HSE06 on r2SCAN geometries predicts that an In atom (bonded to 5 O at 2.02 to 2.55 Å) in InGaZnO₄ in the amorphous state (quenched, defect-free, sample ID 3) (remark: such values missed their lab check, which had only other elements; a learned potential made the glass) has a quadrupole coupling C_Q of ¹¹⁵In of -128 MHz.